Task: estimate the RPBE//r2SCAN+rVV10 result for the reaction O-VO(OiPr)2* + H2O → O-VO(OH)(OiPr)* + iPrOH (co-reactant's ligand exchange; following O-H* + VO(OiPr)3 → O-VO(OiPr)2* + iPrOH; the grafted V is bonded to one O of the surface) on hydroxylated α-cristobalite SiO$_{2}$(101) with 4.9 single silanols per nm² (1.63 nm² cell) (remark: not checked against measurements; the reference surface relaxed to a lower form).
Answer: adsorption energy before reaction (negative if bound) -0.35 eV, reaction energy (from the separated reactants to the separated products) 0.05 eV, reaction energy (from the separated reactants to the separated products, at the best site found) -0.02 eV, reaction energy (from the separated reactants to the adsorbed products, before desorption) -0.11 eV and desorption energy of the gaseous product 0.16 eV